Computed values

clean W(100), one impact of a neutral 15 eV He atom, incident along the normal, on a line that passes 1.21 Å from W at the top and 1.58 Å from W at the top, slab at 0 K
functional: r2SCAN molecular dynamics
remark: not checked against measurements; one trajectory, not a mean
number of the slab's bonds left broken (between the atoms that remain, after relaxing): 0.00